## CHCHCCHC adsorbed on the Ir (100) facet
optB88-vdW//rev-vdW-DF2 results
remark: the same calculation in rev-vdW-DF2 missed its lab check
formation energy (against CH4(g) and H2(g)): 4.24 eV

## C_i near the SiO2/4H-SiC(0001) and (000-1) interfaces (structure model 3), 5.0 Å into the amorphous SiO2 from interface 2, the C face, (000-1), of 4H-SiC against SiO2, bonded to 1 O + 1 Si at charge +2, bonded to 1 O + 2 Si at charge -2, Fermi level at the VBM of 4H-SiC, against graphite
DFT-HSE06 results
remark: one site in one model; includes a wider rearrangement of the stack; not checked against measurements
formation energy (charge +1): 4.08 eV
formation energy (charge 0): 4.17 eV
formation energy (charge -1): 7.76 eV